Computed values

non-crystalline HfO₂ with 6.7 surface OH groups per square nanometer, HfCl4 adsorbed on a full inhibitor layer of pyrrole (bound by pyrrole + OH* → C4H4N* + H2O; 3.3 per nm²), less one molecule per cell,, 1.19 nm² supercell
functional: optB88-vdW//r²SCAN+rVV10
remark: not checked against measurements; includes a rearrangement of the surface; one patch of a glass that a learned potential made
molecular adsorption energy (negative if bound): -2.16 eV

aqueous conversion of [Si(C2O4)2(OH)(H2O)]⁻ (octahedral, singlet, ligand bound by 4 carboxyl O) to [Si(C2O4)2(OH)]⁻ (trigonal bipyramidal, singlet, ligand bound by 4 carboxyl O), balanced by liquid water; ligand, in any protonation state: oxalate
functional: LC-ωPBE-D3(BJ)/SMD//B3LYP-D4 with no outer waters
remark: not checked against measurements
standard Gibbs energy change at 25 °C: -4.5 kJ/mol

interstitial H in amorphous In-Ga-Zn oxide (In:Ga:Zn = 2:2:1), mean over sites
functional: DD-PBE0 + transition-state theory with r²SCAN prefactors
remark: a learned potential made the glass; not checked against measurements; in r2SCAN it would probably ionise first at some sites
log10 of the lowest-barrier hop's rate per second (charge -1, H moves among the metals, at 100 °C): 4.2
log10 of the lowest-barrier hop's rate per second (charge -1, H moves among the metals, at 250 °C): 6.7
log10 of the lowest-barrier hop's rate per second (charge -1, H moves among the metals, at 400 °C): 8.1

V_O defect in the interface region of a-HfO₂ on a-InGa₃Zn₂O₈, 5.5 Å into the amorphous HfO2 from interface 2, total charge 0, reaction: the O vacancy + H2 → 2 H on its cations
functional: r²SCAN
remark: one path at one site in one model; the start was held apart, and is no minimum; the H2 is bound to the site; may include a change elsewhere in the stack; more than one step, with one saddle converged; a lower spin state wasn't relaxed; only H's modes are counted; not checked against measurements
zero-point correction to the forward barrier (with hydrogen): -0.056 eV
zero-point correction to the forward barrier (with deuterium): -0.040 eV
zero-point correction to the reverse barrier (with hydrogen): -0.105 eV
zero-point correction to the reverse barrier (with deuterium): -0.074 eV
zero-point correction to the reaction energy (with hydrogen): 0.048 eV
zero-point correction to the reaction energy (with deuterium): 0.034 eV

Rh on Zr's site in amorphous ZrB2, mean over sites
functional: r²SCAN
remark: not checked against measurements; a learned potential made the glass
substitution energy (against bulk Rh and bulk Zr): 1.34 eV

amorphous InGaZnO4, Zn atom (bonded to 5 O; 3.85 Å from the defect) at interstitial H (charge -1; as H on metal; nearest metals Zn at 1.8 Å, In at 2.0 Å, Ga at 2.8 Å, Ga at 3.1 Å and In at 3.2 Å)
functional: HSE06 on r²SCAN geometries
remark: such values missed their lab check; a learned potential made the glass; usually not the lowest form at this charge
quadrupole coupling C_Q of ⁶⁷Zn: 23.3 MHz

[Cd(H₂PO₄)(H₂O)₅]+ (solvent: water), octahedral, singlet, ligand bound by 1 phosphoryl O, protonated at phosphoryl O ×2; ligand, in any protonation state: phosphate
functional: B3LYP-D4/C-PCM with no outer waters
O-H bond length of the most positive H: 0.973 Å
zero-point energy: 420.2 kJ/mol
coordination number of Cd: 6

HF-induced splitting of In(OH)₂(H₂O)-NH₂ (InN model cluster) at its In–N bond under aqueous conditions, 3 extra explicit H2O, [etchant] = 1 M, incoming ligand coordinates to the metal first
functional: LC-ωPBE-D3(BJ)/SMD//B3LYP-D4
remark: this method missed its lab check; includes the metal's uptake of water; the metal may hold too few waters
Gibbs energy of the reactant complex relative to the separated reactants (25 °C): -26.0 kJ/mol
Gibbs energy of the first transition state relative to the separated reactants (In-F forms, 25 °C): -4.2 kJ/mol
Gibbs energy of the intermediate relative to the separated reactants (with the bond whole and a new group other than water on the metal, 25 °C): -34.3 kJ/mol
Gibbs energy of the second transition state relative to the separated reactants (In-N breaks, 25 °C): 16.5 kJ/mol
Gibbs energy of the product complex relative to the separated reactants (25 °C): -7.1 kJ/mol

a-Ga₂O₃, O atom (bonded to 3 Ga; 2.98 Å from the defect) at an O vacancy (charge 0; the missing O was bonded to 3 Ga; nearest metals Ga at 1.3 Å, Ga at 1.8 Å, Ga at 1.9 Å, Ga at 3.2 Å and Ga at 3.4 Å)
functional: r²SCAN
remark: such values missed their lab check; a learned potential made the glass; includes a lasting rearrangement of the glass
quadrupole coupling C_Q of ¹⁷O: 6.12 MHz
field-gradient asymmetry η: 0.42

In-Ga-O in the amorphous phase (In:Ga at. ratio 1:1), In atom (bonded to 5 O; 2.11 Å from the defect) at an O vacancy (charge +2; the missing O was bonded to 2 In and 1 Ga; nearest metals In at 2.1 Å, In at 2.7 Å, Ga at 3.0 Å, Ga at 3.1 Å and Ga at 3.2 Å)
functional: HSE06 on r²SCAN geometries
remark: such values missed their lab check, which had only other elements; a learned potential made the glass; includes a lasting rearrangement of the glass
quadrupole coupling C_Q of ¹¹⁵In: 297 MHz

Pca21-phase HfO₂ with Ce on 6.25% of cation sites, the Ce dopants taking adjacent cation planes normal to the polar phase's c axis in succession, fully relaxed (zero stress), Hf₃₀Ce₂O₆₄ supercell, single ferroelectric domain, Voigt axes 1 ∥ long lattice vector and 3 ∥ P counted from fluorite
functional: r²SCAN
remark: not checked against measurements
piezoelectric constant e33: -1.38 C/m²
piezoelectric constant e31: -1.86 C/m²
piezoelectric constant e32: -1.51 C/m²
piezoelectric constant e15: -0.27 C/m²
piezoelectric constant e24: 0.62 C/m²

dissociative electron attachment to gas-phase WO(OH) yielding O⁻ and W(OH)
functional: CCSD(T)//ωB97X-D3(BJ)
remark: not checked against measurements; a ground state's spin is unsure
thermochemical threshold energy at 0 K: 6.27 eV